First-principles data

interfacial diffusion of Cu at the Ru(0001)/TiN(111) coincidence interface with Ti-terminated TiN, matched at 16:13 surface cells, rotated by 13.9°, TiN strained by 0.3% and 0.3% by GGA-PBEsol (remark: the same calculation in r2SCAN missed its lab check; an idealized interface) => substitutional copper energy relative to the most stable copper state there 0.00 eV, relative energy of the substitutional Cu–vacancy pair on Ru sites, referenced to the most stable Cu state there 1.70 eV